| formula | space group | method | compression modulus [GPa] |
|---|---|---|---|
| hexagonal Hf₄GaSnC₂ | P-6m2 | r2SCAN | 150 |
| tetragonal Y₂Sc₂O | P4/mmm | r2SCAN | 69 |